First-principles data

Q: What does r2SCAN meta-GGA give for Ga1 O11 V3 Zn2 (P1̄)?
A: The incompressibility K is 137 GPa.

As measured, LaNbO4 (C2/c) has a bulk modulus of 111 GPa.
Q: What does r2SCAN meta-GGA give for lanthanum niobate (Cmc2₁)?
A: The incompressibility K is 120 GPa.

Task: estimate the r2SCAN meta-GGA result for Cr1 Nb1 Ru1 V1 (P4mm).
Answer: incompressibility K 164 GPa

Q: What does r2SCAN meta-GGA give for Ba1 Hf1 O7 Si2 (C2)?
A: The incompressibility K is 131 GPa.

Task: estimate the r2SCAN meta-GGA result for O8 Sr6 Zr1 (Fm3̄m).
Answer: incompressibility K 92.9 GPa

Q: What does r2SCAN meta-GGA give for F1 O3 Se1 Y1 (P1̄)?
A: The incompressibility K is 24.4 GPa.

Task: estimate the r2SCAN+U result for Nb3 O24 P6 Ti1 (P1).
Answer: incompressibility K 68.3 GPa

Task: estimate the r2SCAN meta-GGA result for Ba3Ga2(HPO3)6 (R-3).
Answer: incompressibility K 62.2 GPa

Q: What does r2SCAN meta-GGA give for Ca2 O2 S2 Sn1 (C2/m)?
A: The incompressibility K is 64.6 GPa.

Task: estimate the r2SCAN meta-GGA result for Ba2PdO4 (I4/mmm).
Answer: incompressibility K 107 GPa

Task: estimate the r2SCAN+rVV10 result for Ba1 Sb2 Zn2 (Pnma).
Answer: incompressibility K 47.3 GPa

Task: estimate the r2SCAN meta-GGA result for Ba7Ga(BO3)6 (R-3).
Answer: incompressibility K 66.7 GPa